(110) SrCd₂ surface in Imma, top layer Cd, then Sr
functional: r²SCAN
tensile surface stress averaged over directions: 0.5 N/m

LaIr3 in R-3m, (0001) surface, ending in half a plane of Ir over La
functional: r²SCAN
tensile surface stress averaged over directions: 3.7 N/m

(10-10) ErPdZn surface in P-62m, top layer Er, then Pd
functional: r²SCAN
tensile surface stress averaged over directions: 0.9 N/m

(110) TiCu₂ surface in Cmcm, top layer Cu, then Ti
functional: r²SCAN
tensile surface stress averaged over directions: 1.5 N/m

(0001) CaZn₂N₂ surface in P-3m1, top layer Zn, then N
functional: r²SCAN
tensile surface stress averaged over directions: 3.0 N/m

(201) U₂Co₂In surface in P4/mbm, top layer Co, then U
functional: r²SCAN
tensile surface stress averaged over directions: 0.7 N/m

Bi6Cr2O15 in Ccc2, (010) surface, ending in O over Bi
functional: r²SCAN
tensile surface stress averaged over directions: 0.2 N/m

(100) Sr₃AlSb₃ surface in Cmce, top layer 2 Sr, then 2 Sb
functional: r2SCAN+rVV10
tensile surface stress averaged over directions: 0.5 N/m

TlSe-type InGaTe2 in I4/mcm, (100) surface, ending in Te over InGa
functional: r2SCAN+rVV10
tensile surface stress averaged over directions: 0.3 N/m

(120) Ca₅Al₂Bi₆ surface in Pbam, top layer half a plane of Ca, then CaBi
functional: r2SCAN+rVV10
tensile surface stress averaged over directions: 0.4 N/m

Cs4PbO3 in P21, (001) surface, ending in O over Cs
functional: r2SCAN+rVV10
tensile surface stress averaged over directions: 0.1 N/m

(101) La₃Ni₂O₆ surface in I4/mmm, top layer NiO, then O
functional: r²SCAN
tensile surface stress averaged over directions: 1.6 N/m

(101) ThP₂ surface in Pnma, top layer ThP, then P
functional: r²SCAN
tensile surface stress averaged over directions: -0.8 N/m

(100) AgInAl₄Se₈ surface in C2, top layer Se, then AlSe and AgInAl₂Se₄
functional: r2SCAN+rVV10
tensile surface stress averaged over directions: 0.5 N/m

C18H30CdN4O6S2 in P-1, (110) surface, ending in H (out of C3H) over H, H (out of CNH), C (out of CH), H, half a plane of H, H (out of CH), CN (out of CNH), CH, 2 H, OH3, 3 C (out of C3H) and C
functional: r2SCAN+rVV10
tensile surface stress averaged over directions: 0.2 N/m

Pb3ZrTi2O9 in Pmm2, (110) surface, ending in half a plane of O over PbTiO, 2 O and PbZrO
functional: r²SCAN
tensile surface stress averaged over directions: 1.2 N/m